First-principles data

(013)-oriented Pd2IrTe3 surface (space group Pnma, orthorhombic)
functional: DFT (r2SCAN)
work function Φ: 4.89 eV

(010)-oriented MnFe5Si4 surface (space group C2/m, monoclinic)
functional: DFT (r2SCAN)
work function Φ: 4.64 eV

CaRh3Ga2 (space group P6/mmm), (10-10) surface
functional: DFT (r2SCAN)
work function Φ: 2.84 eV

(12-32)-oriented alpha-quicksilver surface
functional: r²SCAN+rVV10
work function Φ: 4.37 eV
experiment: Hg (solid, R-3m): work function 4.43 eV (polycrystal, 173 K)

(10-10)-oriented FePdP surface (space group P-62m, hexagonal)
functional: DFT (r2SCAN)
work function Φ: 4.67 eV

(001)-oriented Ta2Ir8Si surface (space group P4/mmm, tetragonal)
functional: DFT (r2SCAN)
work function Φ: 5.09 eV

(0001)-oriented FePd2 surface (space group P-3m1, trigonal)
functional: DFT (r2SCAN)
work function Φ: 4.62 eV

(10-10)-oriented Ti4TaO2 surface (space group P63/mmc, hexagonal)
functional: DFT (r2SCAN)
work function Φ: 3.77 eV

(0001)-oriented Ga2Al7 surface (space group P-3m1, trigonal)
functional: DFT (r2SCAN)
work function Φ: 4.24 eV

(0001)-oriented 1T-chromium ditelluride surface (space group P-3m1, trigonal)
functional: r²SCAN+rVV10
work function Φ: 5.57 eV

(110)-oriented ReAlGe surface (space group I4mm, tetragonal)
functional: DFT (r2SCAN)
work function Φ: 4.36 eV

(021)-oriented Ni12In6TaTe12 surface (space group P21/m, monoclinic), non-spin-polarized
functional: r²SCAN+rVV10
work function Φ: 4.78 eV